DFT results

B at the Σ5 (310)[001] symmetric tilt grain boundary in fcc Rh, interstitial, 4.38 solute atoms per nm²
functional: r²SCAN
shortest B–Rh interatomic distance: 2.10 Å
Bader charge on the boron solute: 0.19 e
extra boundary-normal displacement of the grains compared with the clean boundary (positive = expansion): 0.16 Å